ordered Sr₂Zn₀.₅Mg₀.₅ [P4/mmm, tetragonal]; MACE-MPA-0 (machine-learned potential); bulk modulus: 18 GPa
K₂H₂SSe [Pm, monoclinic]; PBEsol; electron effective mass: 0.36 electron masses
ordered Ta₀.₅Nb₀.₅Ru [Imma, orthorhombic]; PET-OMAD-S (machine-learned potential); shear modulus (Hill average): 56.32 GPa; Young's modulus (Hill average): 157.0 GPa; highest zone-centre vibration of the computed cell: 226.3 cm⁻¹; energy of mixing from TaRu and NbRu in the Cmmm structure: 0.109 meV/atom; Poisson's ratio (Hill average): 0.394; longitudinal speed of sound in a polycrystal: 5.012 km/s
LaZrNi₂ [Amm2, orthorhombic]; GAM; volume: 20 Å³ per atom
In₄N₃P [P3m1, trigonal]; HSEsol+SOC; computed band gap: 0.0 eV
KInCl4 [I-4]; r²SCAN; hole mass (harmonic mean over directions): 1.493 m_e
InGaAlP₃ [Cc, monoclinic]; PBEsol; static dielectric constant: 12
AgBO₂ [I4̄2d, tetragonal]; MACE-MPA-0 (machine-learned potential); elastic constant C44: 83.67 GPa; Poisson's ratio (Hill average): 0.314; longitudinal speed of sound in a polycrystal: 6.510 km/s; transverse speed of sound in a polycrystal: 3.391 km/s; elastic Debye temperature: 532.7 K